Computed values

Crystal, System, Theory, Remark, "Average reaction energy per adsorbate (uncoated surface and gas as reference, negative = favourable) [eV]", Reaction energy per unit area relative to the uncoated surface and gas-phase molecules (negative = favorable) [eV/nm²], Substrate workfunction (WF) before SAM deposition [eV]
clean copper (111) surface, "ordered monolayer of the alkyne C8H6 (R-C≡CH → RCC* + ½ H2, R = phenyl), 3.64 molecules/nm², 1 per cell", rev-vdW-DF2, not checked against measurements, -1.04, -3.8, 5.07